First-principles data

We ran hybrid DFT (HSE06) on H-decorated O vacancy near the interface of amorphous SiO2 on amorphous InGaZnO4 (interface model 2) (at a depth of 0.5 Å in amorphous InGaZnO4 from interface 1) (remark: one site in one model; includes a wider rearrangement of the stack; a lower structure may be missing; the passivant doesn't stay bonded at the defect; binding against interstitial H probably comes from the glass's unlike sites, not an attraction; not checked against measurements) and found that its hydrogen binding energy with respect to interstitial H 5.0 Å into amorphous SiO2 (positive = bound), Fermi level in the middle of the amorphous InGaZnO4 band gap is 0.69 eV.